DFT results

compound, symmetry, case, method, remark, result
amorphous HfO₂ with 6.7 OH/nm², -, "reaction HfCl4 → HfCl3* + Cl* at a full inhibitor layer of 2,2,6,6-tetramethyl-3,5-heptanedione (enol) (bound by Hthd + OH* → C11H19O2* + H2O; 1.7 per nm²), less one molecule per cell,, 1.19 nm² supercell", r²SCAN+rVV10, one patch of a glass that a learned potential made, "TS bond length of the reacting Hf–O pair 3.06 Å; TS Cl···Hf distance, shorter reacting contact 2.49 Å; longer of the two reacting Cl-Hf distances at the TS 4.54 Å"
SiCl₂N(C(CH₃)(NCH(CH₃)₂))(CH(CH₃)₂)* → SiClN(C(CH₃)(NCH(CH₃)₂))(CH(CH₃)₂)* + Cl* on the Co/Si-terminated CoSi₂(110) surface, -, -, rev-vdW-DF2, this method missed its lab check; the saddle has no imaginary mode on a rigid slab, activation barrier relative to the adsorbed reactant 0.32 eV
wurtzite AlN with Ca on 16.7% of the cation sites and Si on 16.7% of the cation sites, -, "stress-free, one quasi-random Al32Ca8Si8N48 cell, lowest unconstrained path found for polarization reversal in 48 formula units", r²SCAN, not checked against measurements, polarization switching barrier 62.7 meV per formula unit
clean (110)-oriented RuAl surface, -, "surface Al atom (bonded to 6 Ru and 3 Al, and to Co of the adsorbate; level with the adsorbate-free surface's top heavy atom; one of 2 alike) beside intact adsorbed CoCp2, adsorbed at an areal density of 1.00/nm²", PBEsol ΔSCF on r²SCAN+rVV10 geometries, "its lab check passed, but had no case like this; partly dissociated, with a bond stretched by over 18%; its calibration, in a metal, may not carry over; at best metastable, as a reacted form is lower", "Al 2p3/2 BE (vs. EF, one-point calibration to experiment) 72.13 eV"
oxygen vacancy with incorporated nitrogen near the interface between amorphous HfO₂ and the amorphous InGaZn₄O₇ beneath it, -, 1.0 Å into the a-HfO₂ from interface 1, HSE, one site in one model; the defect moves or rebonds away from this site; a lower structure may be missing; not checked against measurements, binding energy with respect to atomic N (positive = exothermic binding) at EF = EC of amorphous InGaZn₄O₇ 2.55 eV
diamond cubic Si, Fd-3m, "Si-In pair (Siᵢ–In_Si), lowest-energy configuration for each charge state", DD-r²SCAN, -, "lowest principal value of the defect elastic dipole, q = +1, Fermi energy at the valence-band maximum (expansion positive) 9.5 eV; elastic dipole tensor, middle principal component, q = +1, EF at VBM, positive if the defect expands the lattice 9.5 eV; elastic dipole tensor, max. principal value (q = +1, EF at VBM, > 0 for expansion) 19.4 eV"
H₂* + Cl* → HCl* + H* on the mixed nitrogen–titanium-terminated (100) surface of TiN, -, -, rev-vdW-DF2, this method missed its lab check; freeing the products takes more than this barrier; a reactant or product has no intact minimum, barrier height from the separately adsorbed reactants 1.78 eV
a-In-Ga-O (cation ratio In:Ga = 3:1), -, "O atom (bonded to 3 In; 3.47 Å from the defect) at an O vacancy (charge +2; the missing O was bonded to 2 In and 1 Ga; nearest metals In at 2.5 Å, In at 2.6 Å, Ga at 2.9 Å, Ga at 3.1 Å and In at 3.5 Å)", r²SCAN, such values missed their lab check; a learned potential made the glass, electric quadrupole coupling constant C_Q of the O-17 nucleus 5.68 MHz; electric-field-gradient (EFG) asymmetry η 0.72
the gas-phase dissociative ionization e⁻ + AlH3(NEtMe2) → AlH3 + NEtMe2⁺ + 2 e⁻, -, -, r²SCAN-D4//ωB97X-D3(BJ), not checked against measurements, thermochemical reaction threshold ΔE(0 K) 8.71 eV
gas-phase reaction Sn(OMe)4 → Sn(OMe)3 + OMe, -, -, ωB97M(2)//PBE0-D3(BJ), not checked against measurements, reaction enthalpy for bond cleavage at 298 K 309.4 kJ mol⁻¹
Ni_2 cluster on 1L-WS₂, -, "most stable cluster geometry obtained, surface reaction not included", GGA-PBEsol, the same calculation in r2SCAN+rVV10 missed its lab check, "per-atom dissociation energy of the supported cluster into isolated adatoms 0.05 eV; reaction energy for cluster(N) → cluster(N−1) + isolated adatom, all adsorbed 0.10 eV; formation energy per atom relative to the bulk metal 1.61 eV; E_bind per atom, free-atom reference (positive = stable) 3.85 eV"
4H-SiC, P63mc, "O on C's site, 4H polytype, hexagonal (h) C site, charge +1, 1 unpaired electron", r²SCAN, -, O off-site displacement Δr 0.44 Å
cubic diamond (C), -, "Y substitutional, 1 × 10²⁰ cm⁻³ neutral defects, each with 1 unpaired spin", HSE06 (partly with r²SCAN force constants) + T-matrix and Boltzmann transport, "the same calculation in r2SCAN missed its lab check; leaves out scattering by the defect's spin or reorientation; from a small supercell, whose images affect the defect strongly; rough, as an atom is too loosely held to be harmonic", "thermal conductivity (lattice part, 200 K) 476 W/(m K); thermal conductivity (lattice part, 400 K) 393 W/(m K); thermal conductivity (lattice part, 600 K) 371 W/(m K)"
gas-phase reaction YCp2Br → YCp2 + Br, -, -, a collision-limit estimate on ωB97M-V//PBE0-D3(BJ), not checked against measurements, "log10 k∞ (s⁻¹), upper bound, 200 °C -34.6; log10 k∞ (s⁻¹), upper bound, 300 °C -25.4; log10 k∞ (s⁻¹), upper bound, 400 °C -19.0"
SiO₂ in a low-density amorphous state, -, "one He atom, at one supercell's bottleneck, ringed by 9 Si and 9 O atoms and centred 2.86 Å from the nearest atom of the empty host, with a closest He–O contact of 2.88 Å", r²SCAN on r²SCAN+rVV10 geometries, not checked against measurements; the glass is a bond-switching model, "permeation barrier (highest point on the lowest-barrier path through the glass, relative to the free gas) 0.02 eV; migration energy Em (deepest site to the peak of the lowest-barrier path across the glass) 0.02 eV"
non-crystalline In–Ga–Zn oxide with [In]:[Ga]:[Zn] = 4:1:1, -, "H atom (neighbours In at 1.87 Å (which has 4 O), Zn at 2.18 Å (3 O), In at 2.30 Å (5 O); nearest O at 2.73 and 2.73 Å) at an O vacancy holding one H (charge +1; as H on metal; the missing O was bonded to 3 In and 1 Zn; nearest metals In at 2.0 Å, In at 2.2 Å, Zn at 2.3 Å, In at 2.4 Å and Zn at 3.2 Å)", LAK on r²SCAN geometries, "such values missed their lab check, which had only other elements; a learned potential made the glass", quadrupolar coupling C_Q(²H) 0.037 MHz; electric-field-gradient (EFG) asymmetry η 0.35
"NH₂/H-terminated AlN(10-10) (one NH₂ on each top-layer Al, one H on each top-layer N)", -, "surface N atom (bonded to H and Al, and to Si of the adsorbate; level with the adsorbate-free surface's top heavy atom) beside the adsorbed product of the step N-H* + SiH2Cl2 → N-SiH2Cl* + HCl, adsorbed at an areal density of 1.08/nm²", r²SCAN ΔSCF on r²SCAN+rVV10 geometries, "its lab check passed, but had no case like this; the product may have lower forms", "N 1s BE (vs. E_vac of the adsorbate-free surface, one-point calibration to experiment) 400.94 eV; N 1s core-level shift with respect to the substrate line 0.07 eV; N 1s BE shift from the substrate line (initial-state part only) -0.58 eV; final-state relaxation term in BE(N 1s) − BE(substrate N 1s) 0.65 eV"
amorphous SiBCN with 8 at.% H (Si₂₈B₂₄N₅₄C₈H₁₀ model), -, "reaction Si-C + H2 → Si-H + H-C of one molecule with one Si-C bond, attack on Si bonded to 3 N and 1 C, cleaving one typical 1.9 Å bond to C that carries 2 B and 2 Si, at 99°, 107° and 119° to that bond", PBE0-D3(BJ) on r²SCAN+rVV10 geometries, not checked against measurements; the glass is a bond-switching model; this glass's gap and easiest reactions may be those of defects, initial-state energy (molecule next to the bond) referenced to the free gas and the bare glass -0.21 eV
γ-TiAl, P4/mmm, -, HSE, not checked against measurements, "(ρ₀λ)_a, constant mean free path 8.85 ×10⁻¹⁶ Ω m²; resistivity–mean free path product for transport along c, constant-λ approximation 11.7 ×10⁻¹⁶ Ω m²; direction-averaged ρ₀λ product (constant mean free path approximation) 9.64 ×10⁻¹⁶ Ω m²"
zinc-blende GaAs, F-43m, "H-As pair (Hᵢ–As_Ga), charge -1, atom: Ga with 4 As at 2.41 to 2.48 Å, 4.5 Å from the defect", r²SCAN, -, ground-state q_Bader(Ga) 0.66 e; Δq_Bader(Ga) relative to the pristine bulk -0.01 e
a free-standing (001) film of 6 cation layers cut from polar orthorhombic (Pca21) ZrO2, -, "polar axis c, 1×2 cell, with 2 × (OH⁻ added on the positive face and H⁺ added on the negative face), doped with 1 Ti for Zr per 53 Å² cell, dopants in the middle layers", LDA on r²SCAN+rVV10 geometries, not checked against measurements, energy to dissolve rutile TiO₂ in the host and precipitate monoclinic ZrO₂ 0.306 eV per Ti
C₂H₉N₂⁺ in aqueous solution, -, "singlet, protonated at amine N; ligand, in any protonation state: ethylenediamine", ωB97M-V/SMD//B3LYP-D4 with 12 explicit outer waters, -, average net IAO charge on all outer waters combined 0.05 e
Si(OEt)4 adsorbed on bare α-Al2O3(0001), -, "adsorbed without dissociation, 0.73/nm²", r²SCAN+rVV10, -, shortest bond length between an O atom of the adsorbate and an Al atom of the surface 1.91 Å; largest Δr(C–O) upon adsorption 0.076 Å; largest Δr(Si–O) upon adsorption 0.054 Å; largest Δr(C–H) upon adsorption 0.013 Å
gas-phase reaction HfCl₄ + HCOOH → Hf(HCOO)Cl₃ + HCl, -, -, transition-state theory with Eckart tunneling on CCSD(T)//ωB97X-D3(BJ), "the same calculation in ωB97M-V missed its lab check on rates; its basis overbinds saddles with such heavy atoms, so the barrier is probably too low", log10 k_HPL at 100 °C (k in cm³/molecule/s) -14.9; log10 k_HPL at 200 °C (k in cm³/molecule/s) -14.7; log10 k_HPL at 300 °C (k in cm³/molecule/s) -14.4; log10 k_HPL at 400 °C (k in cm³/molecule/s) -14.2